Computed values

formula & space group & method & remark & ΔH$_{mix}$ relative to Ni$_{3}$O$_{4}$ (Fd$\bar{3}$m) and Cu$_{3}$O$_{4}$ (Fd$\bar{3}$m) [meV per atom] \\
\hline
orthorhombic NiCu$_{2}$O$_{4}$ & Imma & PBE & doubtful: the cell and its end members may not have kept one structure & -72.77 \\
CuNi2O4 & Fd-3m & CHGNet 0.3.0 (machine-learned potential) & - & -15.92 \\